Calculated properties

a mean-field microkinetic model on r2SCAN+rVV10//rev-vdW-DF2 (worse than guessing on published processes) predicts that two-step (AB) thermal ALD of Ru on single-crystal Ru(0001), A = RuH₂(PF₃)₄, B = H₂ (doses: 10 Pa for 2 s then 100 Pa for 10 s, with 5 s purges) (remark: this model missed its lab check; unlimited, CVD-like growth from an endless supply of gas) has a net per-cycle Ru growth at 100 °C of 0.29 atoms/nm² and a net per-cycle Ru growth at 200 °C of 0.31 atoms/nm².